Computed values

- gas-phase reaction As(OEt)3 → AsH(OEt)2 + MeCHO: PBE0-D3(BJ) (remark: not checked against measurements) one-step activation enthalpy at 298 K 194.2 kJ mol⁻¹, activation entropy ΔS‡ at T = 298 K and p = 1 bar for a single step -19 J/(mol K)
- otherwise H-covered Si(001)-2×1 with rebonded SB steps, reaction B(CH3)3(g) → B(CH3)2* + CH3* (dissociative adsorption) at two neighbouring rebonded atoms at a step's foot (bare Si and bare Si), 4.73 nm² cell: ωB97M-V//r2SCAN+rVV10 (remark: r2SCAN+rVV10 missed its lab check on barriers) forward reaction barrier from the adsorbed state 0.08 eV, TS energy vs. separated reactants -0.65 eV, reverse activation barrier E_a(rev) 2.04 eV
- N on O's site in amorphous In-Ga-Zn oxide (In:Ga:Zn = 5:1:3), at an O site originally bonded to Zn at 2.06 Å, In at 2.09 Å, In at 2.12 Å, In at 2.46 Å, Fermi level at the conduction band minimum, against ½N2 and ½O2: DD-PBE0 (remark: a learned potential made the glass; not checked against measurements, and a related check on crystals missed; one site in one model) defect formation energy, q = +1 5.63 eV, defect formation energy, q = -1 3.92 eV
- W + Pt system (two neutral atoms in free space), lowest electronic state found, the interaction energy over the bare nuclei's repulsion: scalar-relativistic r2SCAN (remark: not checked against measurements) Coulomb screening function at an internuclear distance of 1 Å 0.00357
- monoclinic ZrO2 (P2_1/c, monoclinic), Si_Zr–N_O center, charge -1, on the O site with 4 Zr at 2.15 to 2.27 Å: r2SCAN atoms-in-molecules (AIM) charge of one zirconium atom 2.9 Å from the defect's center 2.64 e, atoms-in-molecules (AIM) charge of one oxygen atom 3.1 Å from the defect's center -1.36 e, atoms-in-molecules (AIM) charge of one oxygen atom 3.2 Å from the defect's center -1.29 e, atoms-in-molecules (AIM) charge of one oxygen atom 3.4 Å from the defect's center -1.36 e, atoms-in-molecules (AIM) charge of one zirconium atom 3.5 Å from the defect's center 2.63 e, atoms-in-molecules (AIM) charge of one oxygen atom 3.6 Å from the defect's center -1.29 e
- short-circuited V/PbTiO3/V heterostructure (tetragonal P4mm film, all layers (001)-oriented), 17 cation planes thick, ending in TiO2, bcc V strained to fit the film, abrupt single-domain model, planes counted from the interface that the polarization points away from: r2SCAN+rVV10 (remark: not checked against measurements; the electrode is strained by up to 7.9%) polar cation–anion off-centring along the film normal in cation layer 13 0.29 Å, polar cation–anion off-centring along the film normal in cation layer 14 0.36 Å, polar cation–anion off-centring along the film normal in cation layer 15 0.24 Å, polar cation–anion off-centring along the film normal in cation layer 16 0.30 Å, polar cation–anion off-centring along the film normal in cation layer 17 0.10 Å
- the reaction AlClI* → AlI* + Cl* on Al-terminated θ-CuAl2(001): r2SCAN+rVV10//rev-vdW-DF2 (remark: the same calculation in rev-vdW-DF2 missed its lab check) activation energy from the adsorbed reactant 0.49 eV
- bare copper(111), tetrakis(dimethylamido)hafnium adsorbed on a full inhibitor layer of butyl(dimethylamino)dimethylsilane (bound by SiMe2(nBu)(NMe2) → SiC8H20N* + ½ H2; 1.3 per nm²), 1.48 nm² cell: rev-vdW-DF2//r2SCAN+rVV10 (remark: not checked against measurements) adsorption energy for molecular (undissociated) adsorption, negative if favorable -0.74 eV